Computed values

formula	space group	theory	V/N [Å^3/atom]
CsRbTe	F-43m	MS1	57.8
Ag2HgSiS4	I-42m	GGA-PBEsol	21.7
Ta3Pt	Pm-3n	GGA-PBEsol	16.9
ordered Ta0.5Nb0.5N	Cmc2_1	DFT-LDA	10.5